Calculated properties

| crystal | case | theory | remark | electric field across the film thickness (negative when opposing the polarisation) [MV/cm] |
|---|---|---|---|---|
| shorted metal-ferroelectric-metal structure of Pca2_1 Hf0.5Zr0.5O2(001) with Mo(110) as top and bottom electrodes | thickness 8 cation layers, ordered alloy, bcc-Mo strained to the film's in-plane lattice, single domain, abrupt interfaces, cubic fluorite as the polarization reference, top interface enriched by 1/2 O per outermost cation, polarization pointing down | PBEsol on r2SCAN+rVV10 geometries | not checked against measurements | -0.1 |
| Pt(111)/w-Al0.67Sc0.33N(0001)/Pt(111) capacitor in short circuit | 8 cation planes thick, ordered alloy with zigzag chains of the rarer cation, at +1% biaxial strain, fcc Pt strained to fit the film, abrupt single-domain model | PBEsol on r2SCAN+rVV10 geometries | not checked against measurements | 1.1 |
| shorted metal-ferroelectric-metal structure of Pca2_1 Hf0.5Zr0.5O2(111) with Ru(0001) as top and bottom electrodes | thickness: 6 cation planes, alloy: ordered, electrodes: hcp Ru strained to the film, model: abrupt single-domain, P reference: cubic fluorite, top interface: +1/2 N per outermost cation, P direction: bottom to top | r2SCAN+rVV10 | not checked against measurements | 2.0 |